Within rev-vdW-DF2, decomposition of adsorbed Mo(CO)2 to adsorbed Mo(CO) and adsorbed CO on the Mo(110) surface (remark: an earlier saddle may be higher; the saddle is mainly another motion than the bond's breaking) is found to have a Mo-C bond length in the transition state (breaking bond) of 3.05 Å, a magnitude of the TS imaginary frequency with the slab atoms held fixed of 43 cm^-1, a q_ads(TS), net Bader charge of -1.88 e and a ΔZPE‡ (forward) of -0.01 eV.